{"compound": "Sc2Se2S", "space_group": "C2/m, #12", "method": "DFT-r2SCAN", "first-neighbor distance r(Sc–S) [angstrom]": 2.47, "first-neighbor distance r(Sc–Se) [angstrom]": 2.63}